We ran DD-r²SCANH on cubic Na₂LiAlF₆ (Fm3̄m) and found that its computed band-gap energy is 13.5 eV.
When hexagonal yttrium oxide (P3̄m1) is calculated with r²SCAN, the mass density is 5.54 g/cc, the energy above the convex hull of competing phases is 55 meV per atom and the atomization energy per atom is 7.17 eV per atom. Experimentally, Y2O3 (Ia-3) has a cohesive energy of 7.257 eV per atom (heats of formation). Experimentally, Y2O3 (cubic, Ia-3) has a density of 5.03 g/cm³ (X-ray density).